DFT results

Crystal	Space group	Case	Theory	Remark	Result	experiment
La2Ag2SiSn	P3m1	neutral Ag-on-Si antisite, 24-atom cell	DFT (PBEsol)	doubtful: the cells may differ in a second way, such as a distortion that only some of them made, so their differences needn't come from the stated change	density of states within about 0.4 eV of the Fermi energy 0.534 states/eV per atom	-
ZnTe	F-43m	-	DD-RSH-CAM	-	calculated widest band gap in the vicinity of the Fermi level 2.556 eV; calculated HOMO-LUMO gap 2.556 eV	band gap = 2.26 eV (cubic, 300 K)
TiRh₂Al(100)	#139	6.2 Å slab	DFT (r2SCAN)	-	density of states within about 0.2 eV of the Fermi energy 0.893 states/eV per atom	-
Li₂CdGeS₄(010)	#31	13.6 Å slab	hybrid DFT (HSE06)	-	ionization energy 6.77 eV	-
Sc₆As₂Te₃Se	#2	P_Te (site 1 of 2), 1 in every 9 substituted	BEEF-vdW	doubtful: it includes the strain energy of another functional's geometry	substitution energy -0.84 eV	-
Mo₂Ir₃Rh₃	#187	Nᵢ⁰, 24 atoms per supercell, pure elements as reference	rev-vdW-DF2	doubtful: it includes the strain energy of another functional's geometry	defect formation energy 2.32 eV	-
MgCdZn₂O₄	#111	Al_Mg, 1 in every 4 substituted	r2SCAN+D3(BJ)-ATM+SOC	doubtful	substitution energy -0.80 eV	-
In₄AlGaAs₂Sb₄	#21	-	DFT-LDA	-	density of states within about 0.4 eV of the Fermi energy 0.417 states/eV per atom	-
BaZrAs₂O₈	#12	Sn_As, 1 in every 8 substituted	hybrid DFT (HSE06)	-	calculated widest band gap in the vicinity of the Fermi level 2.876 eV; calculated HOMO-LUMO gap 2.701 eV; net magnetic moment of the simulation cell (spin only) 1 μB; largest local spin magnetic moment μ_spin 0.841 μB	-
ordered Sn₀.₄Ge₀.₆	#80	V_Ge⁰ (next to 2 Ge and 2 Sn), 30-atom simulation cell	DFT (r2SCAN)	-	average outward movement of the atoms coordinating the defect site -0.368 Å; largest displacement of a host atom 0.584 Å	-
BeZn₃Te₄(100)	#121	8.9 Å slab	hybrid DFT (HSE06)	-	mean distance to the closest neighbouring atom 2.476 Å; z_max − z_min of the slab's atomic positions 9.579 Å; shortest nearest-neighbor distance 2.378 Å	-
Ba₄Ag₃Ga	#25	-	DFT (PBEsol)	-	density of states within about 0.4 eV of the Fermi energy 0.804 states/eV per atom	-